Simulation summary

CsRb(O₂)Cl [Cm]
functional: r²SCAN+rVV10 shifted to the HSE06 gap
n (λ = 589 nm, E at 41° to a): 1.51
refractive index (589 nm, 24° from c): 1.52
real part of the refractive index for E ∥ b at 589 nm: 1.60

K2SrPuF8 [I-4m2]
functional: r²SCAN shifted to the HSE06 gap
refractive index at 589 nm (E ⊥ c): 1.49
n_c(589 nm): 1.50

Sr₂ZnInO₅ [Cmc2₁]
functional: r²SCAN shifted to the HSE06 gap
refractive index at 589 nm for light polarized along a: 2.15
real part of the refractive index for E ∥ b at 589 nm: 2.94
n_c(589 nm): 2.29

CsCuRhBr₆ [C2]
functional: r²SCAN+rVV10 shifted to the HSE06 gap
refractive index (589 nm, 4° from c): 2.01
principal refractive index at 589 nm (axis close to the bc-plane normal): 2.22
real part of the refractive index for E ∥ b at 589 nm: 2.36

TlCaInCl₆ [P3̄1c]
functional: r²SCAN+rVV10 shifted to the HSE06 gap
refractive index at 589 nm (E ⊥ c): 1.82
n_c(589 nm): 1.81

K3CeCr2O8 [Cm]
functional: r²SCAN+U shifted to the HSE06 gap
index of refraction at 589 nm almost perpendicular to the ab-plane: 1.83
real part of the refractive index for E ∥ b at 589 nm: 2.17
n (λ = 589 nm, E at 7° to a): 2.20

Bi4Te2O9Br2 [P4mm]
functional: r²SCAN+rVV10 shifted to the HSE06 gap
refractive index at 589 nm (E ⊥ c): 2.56
n_c(589 nm): 2.36

CsBaNbSe4 [P21/m]
functional: r²SCAN+rVV10 shifted to the HSE06 gap
refractive index (589 nm, 34° from c): 2.46
real part of the refractive index for E ∥ b at 589 nm: 2.60
n (λ = 589 nm, E at 14° to a): 2.62